Computed values

ZrO₂:Gd (Pca2₁, 6.25% cation-site substitution, 1.56% of O sites vacant for charge balance), (001) film, biaxial strain ε = +3%, one quasi-random cation arrangement in a Zr₃₀Gd₂O₆₃ cell; r²SCAN+rVV10; effective CN of Gd 6.9; d_mean(Gd), bond length 2.351 Å; effective CN of Zr 6.3; d_mean(Zr), bond length 2.153 Å; effective CN of O 3.2; d_mean(O), bond length 2.161 Å